Computed values

According to rVV10, Ag$_{2}$TeI$_{6}$ (P$\bar{3}$1m) has a single-crystal elastic constant C33 of 24.62 GPa, a single-crystal elastic constant C44 of 3.22 GPa and a Poisson's ratio ν$_{H}$ in the Hill approximation of 0.359.